- bare Mo(110) versus dried amorphous SiO2, with strained, exposed Si and 1.4 free OH per nm², initial uptake of MoCl5 after the inhibitor (dimethylamino)trimethylsilane (100 Pa; a full layer wherever it stays), precursor at 10 Pa: transition-state theory on r2SCAN+rVV10 (no better than guessing on published processes) (remark: this method missed its lab check on sticking probabilities; first steps on ideal surfaces, not a film's selectivity; one patch of a glass that a learned potential made; the slab has a lower form; this approach missed its lab check on selectivity; uptake on Mo(110) may be too high) log10 of the uptake rate on Mo(110) over that on dried SiO2 (250 °C) 7.0